First-principles data

Formula, Space group, System, Method, Surface energy [J/m2]
(1 0 3) Pt3IrSi2 surface, I-42d, -, r²SCAN, 2.1
Ti15S28, P312, (0001) surface, r2SCAN+D4, 0.1